DFT results

Formula & Symmetry & Case & Functional & Remark & Result \\
\hline
aqueous cleavage of the Si-N bond of Si(NH2)3-N(SiH3)2 (a cluster model of silicon nitride) by water (helped by NH4⁺) & - & 1 M etchant, 3 more waters treated explicitly, associative channel & r2SCAN-D4/SMD//B3LYP-D4 & this method missed its lab check; the change with temperature is unreliable; probably overstates the barrier, as another protonated group would leave first; another path, with a much lower barrier, may be taken instead; ωB97M-V's Si-N barriers are far below those from measured etch rates & log10(k_Eyring/s⁻¹) per bond at 80 °C with 1 mol/L etchant 1.9 \\
macedonite (lead titanium oxide) & - & substitutional hydrogen impurity at the oxygen site (H(O)), Wyckoff site 1b, CN = 1 (Ti), d_avg = 1.76 Å, elemental reservoirs & rev-vdW-DF2 with HSE06 band edges & not checked against measurements & formation energy with the Fermi level at midgap 3.82 eV; favoured charge state with the Fermi energy at the middle of the band gap 1 e \\
indium gallium oxide (amorphous, 1 In per 1 Ga) & - & O atom (bonded to 2 In and 2 Ga; 3.49 Å from the defect) at interstitial H (charge -1; as a hydroxyl; nearest metals Ga at 2.5 Å, Ga at 2.5 Å, Ga at 2.5 Å, In at 2.5 Å and Ga at 3.1 Å) & DFT-r2SCAN & such values missed their lab check; a learned potential made the glass; metals trap two of the electrons, and in HSE06 such forms are almost never as stable as charge +1; includes a lasting rearrangement of the glass & nuclear quadrupole coupling constant C_Q of ¹⁷O -2.46 MHz; η (EFG) 0.64 \\
Si(111), with one CH3 on each top Si atom & - & etch step (*Si)3Si(CH3) + HF(g) + HF(g) → (*Si)2SiF(CH3) + *SiH + HF(g) (HF breaking the Si-Si back bond, with a second HF as the proton's relay), 1.15 nm² cell & transition-state theory on HSE06-D3(BJ)//r2SCAN+rVV10 with a ωB97M-V cluster correction & r2SCAN+rVV10 missed its lab check on barriers & log₁₀[k(25 °C)/s⁻¹] for reaction from the adsorbed complex -20.3; log₁₀[k(250 °C)/s⁻¹] for reaction from the adsorbed complex -7.6; log₁₀[k(600 °C)/s⁻¹] for reaction from the adsorbed complex -0.9 \\
Si4O5N2 (amorphous) & - & one CO molecule & r2SCAN+rVV10 & not checked against measurements; a learned potential made the glass; for the intact gas, which may also react with the glass; in some cells a lower site may be missing & median diffusion barrier over 5 cells (highest point on the lowest-barrier path through the glass, relative to the lowest-energy site) 1.83 eV; diffusion barrier height ΔE‡ + ΔZPE (highest point of the easiest path through the glass minus the lowest site, median of 5 cells) 1.87 eV \\
TiN & Fm-3m & under a constant hydrostatic pressure of 8 GPa, in shear on (110) along [1-10], other stresses relaxed, stress and strain counted from the hydrostatic state & DFT-PBEsol & past the first instability in r2SCAN & true (Cauchy) shear stress when sheared by 14% 33.6 GPa; true (Cauchy) shear stress when sheared by 17.5% 36.7 GPa; true (Cauchy) shear stress when sheared by 21% 37.7 GPa; true (Cauchy) shear stress when sheared by 24.5% 37.1 GPa; true (Cauchy) shear stress when sheared by 28% 35.6 GPa \\
loss of H⁻ from gaseous GeH2FCl⁻ to give GeHFCl & - & - & ωB97M-V//ωB97X-D3(BJ) & not checked against measurements & D(0 K) 3.31 eV \\
gas-phase DEA channel InH2(NiPr2) + e⁻ → InH2⁻ + NiPr2 & - & - & r2SCAN-D4//ωB97X-D3(BJ) & not checked against measurements & thermochemical threshold Eth(0 K) 1.10 eV \\
P–Cd pair (neutral atoms, isolated) & - & lowest-lying state found, measured from the free-atom dissociation limit & scalar-relativistic r2SCAN & not checked against measurements & interatomic potential energy U(r) at r = 0.25 Å 7751.5 eV; interatomic potential energy U(r) at r = 0.3 Å 5154.2 eV; interatomic potential energy U(r) at r = 0.35 Å 3583.2 eV; interatomic potential energy U(r) at r = 0.4 Å 2515.1 eV; interatomic potential energy U(r) at r = 0.45 Å 1806.0 eV; interatomic potential energy U(r) at r = 0.5 Å 1331.4 eV \\
gas-phase oxidative addition CoCp(CO) + HI → CoHCpI(CO) & - & - & collision-limit rate theory on PBE0-D3(BJ)//ωB97X-D3(BJ) & the same calculation in ωB97M-V missed its lab check on rates; no saddle was found, and the real rate may be far lower; needs a change of spin, so may be far slower; may be far slower at low pressure & log₁₀ k∞ at 100 °C (upper limit, singlet PES, k∞ in cm³ molec⁻¹ s⁻¹) -9.6; log₁₀ k∞ at 200 °C (upper limit, singlet PES, k∞ in cm³ molec⁻¹ s⁻¹) -9.5; log₁₀ k∞ at 300 °C (upper limit, singlet PES, k∞ in cm³ molec⁻¹ s⁻¹) -9.5; log₁₀ k∞ at 400 °C (upper limit, singlet PES, k∞ in cm³ molec⁻¹ s⁻¹) -9.5 \\
a Ge dangling bond (backed by two Si and one Ge) near the interface of SiO2 on relaxed Si0.5Ge0.5(001) & - & 0.9 Å into the Si0.5Ge0.5 from interface 1, total charge 0, reaction: Ge• + H2 → Ge-H + H & DFT-HSE06 & one path at one site in one model; the released atom ends up bonded, not free; this method missed its lab check & Ea,fwd 1.39 eV; energy of the transition state relative to the final state 1.23 eV; reaction energy 0.16 eV \\
dissociation of adsorbed Mo(CO)3 into adsorbed Mo(CO)2 and CO on Si-terminated hexagonal MoSi2(10-11) & - & - & RPBE//rev-vdW-DF2 & this method puts whole depositions too far uphill; the surface itself rearranges & reaction energy with each species adsorbed separately 0.74 eV \\
the aqueous equilibrium [Cu(C2H8N2)(H2O)]⁺ + C2H8N2 ⇌ [Cu(C2H8N2)2]⁺ + H2O & - & ligand, in any protonation state: ethylenediamine & ωB97M-V/SMD//B3LYP-D4 with no outer waters & this method missed its lab check; the method's mean absolute error on like measurements is 8.1 log units & log₁₀ K_bind (25 °C) 7.2; standard reaction Gibbs energy at 25 °C -41.2 kJ/mol \\
amorphous InGaZnO4 & - & Zn atom (bonded to 4 O; 2.53 Å from the defect) at an O vacancy holding two H (charge +2; as one H on metal and a hydroxyl; the missing O was bonded to 2 In and 1 Ga; nearest metals Ga at 1.8 Å, In at 2.1 Å, In at 3.0 Å, Ga at 3.7 Å and Ga at 3.7 Å) & HSE06 on r2SCAN geometries & such values missed their lab check; a learned potential made the glass & nuclear quadrupole coupling constant C_Q of ⁶⁷Zn -32.2 MHz \\
α-PbO2-type TiO2 with 1 Be for Ti and 1 O vacancy in 16 formula units & - & lowest arrangement found, stress-free & r2SCAN+rVV10 & this method missed its lab check; the rutile cell is partly reconstructed; the rutile cell can't hold a distortion that may lower it; the α-PbO2-type cell is partly reconstructed; these methods wrongly put other TiO2 phases below rutile; the α-PbO2-type cell's phonons weren't tested & E − E_rutile 11.8 meV per formula unit \\
sapphire (aluminium oxide) & - & substitutional selenium impurity at the oxygen site (Se(O)), spin-polarized, total moment 1 μB at charge state +3 and 0 μB at charge state +2, not the lowest-energy structure but a metastable one at charge state +3 & r2SCAN + one-dimensional multiphonon theory with HSE06 coupling & one charge is never the lowest (negative U); the repulsion is overstated; such values missed their lab check badly, and real capture can be far faster & hole capture cross-section σp at 300 K via direct multiphonon emission, defect charge q = +2 before capture 5.1e-21 cm² \\
Si3Ge (P-4m2) with C on 6.25% of the Ge sites (7.5×10²⁰ cm⁻³) & - & ordered alloy, periodic array of neutral dopants, at the undoped r2SCAN lattice, no spin-orbit coupling & HSE06 on r2SCAN geometries & not checked against measurements & valence-band shift ΔEv relative to the undoped crystal, aligned at the host cores -0.021 eV; Bloch character retained by the valence band edge 95 %; C-projected weight of the valence-band edge 1.4 %; dopant-induced CB edge shift (host-core reference) 0.011 eV; spectral weight retained by the conduction band edge 94 %; CBM weight on C 1.2 % \\
amorphous SiO2 with 4.1 OH per nm² & - & reaction O-H* + RuO4 → O-RuO3(OH)* at a full inhibitor layer of 1,2,4-triazole (bound by triazole + OH* → C2H2N3* + H2O; 3.4 per nm²), less one molecule per cell,, 1.45 nm² cell & r2SCAN+rVV10 & one patch of a glass that a learned potential made; the slab has a lower form & shorter of the two reacting H-O distances at the TS 1.05 Å; transition-state H-O distance of the reacting pairs, longer of the two 1.47 Å; reacting Ru-O distance at the transition state 2.26 Å \\
monoclinic zirconium oxide & P2_1/c & complex of a substitutional nitrogen impurity at the oxygen site and an oxygen vacancy (N(O)–V(O)), in the lowest-energy configuration along its migration path & DFT-r2SCAN & a rival form or path lies close; not checked against measurements & trace of the relaxation volume tensor for q = +1, EF at the VBM 1.1 Å^3; defect relaxation volume in charge state +1 at EF = E_CBM 1.3 Å^3 \\
orthorhombic Si2N2O (disilicon dinitride oxide) & Cmc2_1 & complex of an oxygen vacancy and a hydrogen interstitial defect (V(O)–H(i)), charge -2, spin 1/2, about C1 symmetry, nucleus: H with 1 Si at 1.56 Å, part of the defect, 1.56 Å from the atom with the most spin & PBEsol on HSE06 geometries & - & A_iso(¹H) -17.5 MHz; ¹H dipolar hyperfine coupling T (A∥ = a_iso + 2T) -3.31 MHz; site spin magnetisation (Voronoi-cell integration) 0.041 electrons \\
cassiterite (stannic oxide) & - & complex of a substitutional fluorine impurity at the oxygen site and a substitutional nitrogen impurity at the oxygen site (F(O)–N(O)), net charge 0 e & DFT-r2SCAN & - & average Bader charge of 2 Sn atoms 1.7 Å from the defect center 2.48 e; average Bader charge of 4 O atoms 2.6 Å from the defect center -1.29 e; Bader charge on a single Sn atom at 3.4 Å from the defect centre 2.51 e; Bader charge on a single Sn atom at 3.5 Å from the defect centre 2.59 e; average Bader charge of 4 O atoms 3.9 Å from the defect center -1.28 e; average Bader charge of 3 O atoms 4.0 Å from the defect center -1.29 e \\
monoclinic ZrO2, space group P21/c, doped with barium (3.12% of cation sites) and containing 1.56% compensating oxygen vacancies & - & in-plane cell vectors of the polar phase's (001) plane scaled by -1% biaxial strain, own orientation of lowest energy, one special quasi-random Zr31BaO63 cell & HSE06 on r2SCAN+rVV10 geometries & not checked against measurements & total energy relative to the ferroelectric orthorhombic (Pca2_1) film -35.4 meV per formula unit \\
atomic H adsorbed on Mo(110) precovered with 7.1 CO per nm² & - & 1.12 nm² cell & RPBE//rev-vdW-DF2 & the same calculation in rev-vdW-DF2 missed its lab check on clean surfaces & reaction energy of formation from gaseous H2 -0.43 eV; ΔE_ads relative to the clean surface (positive = weaker adsorption) 0.15 eV \\
amorphous In-Ga-Zn oxide (In:Ga:Zn = 5:1:6) & - & Ga atom (bonded to 4 O; 3.99 Å from the defect) at an O vacancy (charge 0; the missing O was bonded to 2 In and 1 Ga; nearest metals Ga at 1.5 Å, In at 1.8 Å, Zn at 3.2 Å, In at 3.3 Å and Zn at 3.4 Å) & DFT-r2SCAN & such values missed their lab check; a learned potential made the glass; includes a lasting rearrangement of the glass; the sign means little, as η is near 1 & ⁷¹Ga NMR quadrupolar coupling parameter C_Q -12.4 MHz; η (EFG) 0.98 \\